Simulation summary

| formula | space group | method | remark | formation enthalpy [eV atom⁻¹] | experiment |
|---|---|---|---|---|---|
| MnPSe4 | C2/m | rev-vdW-DF2 | - | -0.26 | - |
| FeCo2Ge4 | C2/m | BEEF-vdW | doubtful: it includes the strain energy of another functional's geometry | -0.03 | - |
| CaPb2S3 | P-3m1 | r²SCAN | - | -1.27 | - |
| CoCuInSb | P2/m | r²SCAN | - | 0.05 | - |
| Li4UO5 | I4/m | GGA-PBEsol | - | -2.56 | formation enthalpy -2639.4 kJ/mol (298.15 K, solution calorimetry) |
| Bi2PS | R-3m | r²SCAN | - | 0.00 | - |
| AsSeO | I4/mmm | MACE-MPA-0 (machine-learned potential) | - | -0.37 | - |
| VSi | P213 | LDA | - | -0.52 | - |
| TaVNi4 | Pmmn | PET-OMat-S (machine-learned potential) | - | -0.26 | - |
| In4SnS4 | Pa-3 | LDA | - | -0.59 | - |
| Fe3GaTl2 | P4/mmm | HSE | doubtful: it includes the strain energy of another functional's geometry | 0.47 | - |
| Sr2SnPtO6 | Fm-3m | HSE | doubtful: it includes the strain energy of another functional's geometry | -1.87 | - |